First-principles data

Ga interstitial near the amorphous HfO2/amorphous In3GaZn2O8 interface, 0.0 Å into the amorphous In3GaZn2O8 from interface 2, bonded to 4 O at charge +3, bonded to 1 Ga + 3 O at charge +1; TASK (remark: one site in one model; shallow levels aren't counted; includes a wider rearrangement of the stack); stable charge state q for any E_F in the a-In3GaZn2O8 gap: 3 e
near-interface Ga_Al in an a-Al2O3/a-In3GaZn2O8 stack, layer: amorphous Al2O3, distance from interface 2: 4.4 Å, bonded atoms: 5 O; TASK (remark: one site in one model; shallow levels aren't counted); stable charge state q for any E_F in the a-In3GaZn2O8 gap: 0.00 e